{"compound": "unsupported 8-cation-layer HfO2 (112) slab cleaved from the tetragonal P42/nmc phase", "system": "3 adsorbed NH3 per face per 36 Å² surface unit cell, indices based on a 3.6 × 3.6 × 5.2 Å unit cell", "method": "PBEsol on r2SCAN+rVV10 geometries", "remark": "not checked against measurements; the film left that phase as it relaxed, and what it became depends on the search", "surface excess energy per unit area relative to the parent crystal and gaseous NH3 at 0 K, averaged over both sides [J m⁻²]": -0.066}
{"compound": "free-standing (010) slab of polar orthorhombic (Pca21) Hf0.5Zr0.5O2 with 2 cation layers", "system": "polar axis ∥ c, Hf–Zr alternating planes, relaxed in-plane lattice, as-cut surface areas, bare", "method": "r2SCAN on r2SCAN+rVV10 geometries", "remark": "not checked against measurements; the film left that phase as it relaxed, and what it became depends on the search", "slab energy in excess of the bulk crystal divided by the total area of both surfaces [J m⁻²]": 0.788, "energy difference E − E_m (m: bulk monoclinic P21/c phase) [meV per cation]": 708.2}